First-principles data

SrIn2NpF8 (Pmmm)
functional: DFT-HSE06
theoretical E_gap: 2.0 eV

Y6In2BO (Fm-3m)
functional: DFT-r2SCAN
unscreened plasma energy of the conduction electrons: 2.30 eV
lowest plasmon frequency: 8.83 eV
threshold photon energy ħω_ib for interband absorption: 0.72 eV
solar-weighted absorptance of an optically thick sample: 51 %
daylight transmittance of a 10 nm film: 23 %
mean imaginary dielectric constant ε₂ due to interband transitions at wavelengths of 800 to 2500 nm: 16

U2NpPuS4 (P-1)
functional: DFT-r2SCAN
first-neighbor distance r(Pu–S): 2.80 Å
first-neighbor distance r(U–S): 2.80 Å
first-neighbor distance r(Np–S): 2.81 Å

AuGeSe3 (C2/m, No. 12)
functional: r2SCAN+rVV10
hyperbolic bandwidth: 0.33 eV
mean imaginary dielectric constant ε₂ due to interband transitions at wavelengths of 800 to 2500 nm: 2.1

CoCrSe2 (Pmm2, No. 25)
functional: r2SCAN+rVV10
formation energy: -0.4 eV/atom

PdIrSe4 (P2/m)
functional: r2SCAN+rVV10
formation energy: -0.4 eV/atom

Ba2SrF6 (Immm, No. 71)
functional: DFT-r2SCAN
rigidity modulus: 27.7 GPa
Young modulus: 72.7 GPa
transverse contraction ratio: 0.31
ρ: 4.74 g/cm3
bulk modulus −V(∂P/∂V): 64.9 GPa
universal elastic anisotropy index: 0.00

BaSrSi (P4/nmm, No. 129)
functional: DFT-r2SCAN
first-neighbor distance r(Sr–Si): 3.21 Å
first-neighbor distance r(Ba–Si): 3.23 Å

Li6PaO6 (R-3m, No. 166)
functional: DFT-r2SCAN
wavelength at the reflectance minimum: 560 nm
reflectivity at the bottom of the spectral dip: 4 %

CoNiAs (P4/nmm, No. 129)
functional: DFT-r2SCAN
remark: elastically unstable
ρ: 8.76 g/cm3

BaAuCrTe3 (P21/m)
functional: DFT-HSE06
theoretical smallest direct gap: 0.39 eV

barium zinc pyrophosphate (BaZnP2O7) (P-1, No. 2)
functional: DFT-r2SCAN
average Bader charge of Ba: 1.71 e
average Bader charge of Zn: 1.43 e
average Bader charge of P: 3.87 e
average Bader charge of O: -1.55 e

NaUIBr4 (C2/m, No. 12)
functional: r2SCAN+U
first-neighbor distance r(U–Br): 2.73 Å
first-neighbor distance r(Na–Br): 2.91 Å
first-neighbor distance r(U–I): 3.10 Å

rubidium-intercalated graphite (RbC8)
functional: DFT-r2SCAN
absorption cross section per particle volume (C_abs/V) for a small sphere immersed in water, 400 to 700 nm: 29 μm²/μm³
absorption cross section per particle volume (C_abs/V) for a small sphere immersed in water, 700 to 1350 nm: 12 μm²/μm³

Ba2FeAs2 (Ibam, No. 72)
functional: r2SCAN+rVV10
maximum spin moment within an atomic sphere: 3.20 μ_B

CuSn(BO3)2 (P-1, No. 2)
functional: DFT-r2SCAN
hole mass 11° off the (010) normal: 3.8 mₑ
m*h (15° off [10−1]): 10 mₑ
m*h (9° off [101]): 22 mₑ